* (11$\bar{2}$0) FePt$_2$Au surface in R$\bar{3}$m, No. 166, 8.3 Å thick layer: r²SCAN ⟨d$_{NN}$⟩ 2.592 Å, film thickness measured between the outermost atomic centers 7.111 Å, smallest interatomic separation 2.443 Å
* fluorite-type CoSi2 in Fm-3m, Cr substituting for Si, 1 in 16: SevenNet-l3i5 (machine-learned potential) substitutional energy 1.41 eV
* FeCo$_3$Si$_4$ in R3, No. 146: r²SCAN length of lattice vector a 6.225 Å, c-axis lattice parameter 7.605 Å
* (001) CdSe surface in P4$_2$/mnm, No. 136, 4.3 Å thick layer: LDA (remark: doubtful: it includes the strain energy of another functional's geometry) γ$_{surf}$ 0.44 J/m^2
* MgCdZn2O4 in Amm2, Mn substituting for Zn, 1 in 8: r²SCAN length of lattice vector a 3.333 Å, length of lattice vector b 7.872 Å, c-axis lattice parameter 8.269 Å, ⟨d⟩ from the doped site to its 4 NNs 2.043 Å, relative change in mean atomic volume 0.500 %
* (010) RbBr$_2$Cl surface in Cm, No. 8, 5.1 Å thick layer: mTASK ionisation energy 7.10 eV
* PtCuAl$_6$ in Pmmm, No. 47, Si dopant on an Al site (site 1 of 3), 1-in-24 replacement: HSE mean density of states in a window of roughly ±0.4 eV centred on E$_F$ 0.290 states/eV per atom
* Ca3Pt8In in Cm: GGA-PBEsol mean density of states in a window of roughly ±0.4 eV centred on E$_F$ 0.464 states/eV per atom